Compound	Symmetry	Functional	ΔHf [eV atom⁻¹]
CaLaAgCu	F-43m	GGA-PBEsol	-0.17